First-principles data

| Compound | Symmetry | Method | Volume [Å³ per atom] |
|---|---|---|---|
| MnRh4 | I4/m | DFT (r2SCAN) | 13.7 |
| Y2ScVO6 | No. 146 | r²SCAN+U | 12.3 |